Calculated properties

crystal & case & functional & remark & maximum zone-center phonon frequency (no LO-TO splitting) [cm⁻¹] \\
\hline
GaN (gallium nitride) & 2D form & r2SCAN meta-GGA & without LO-TO splitting & 740 \\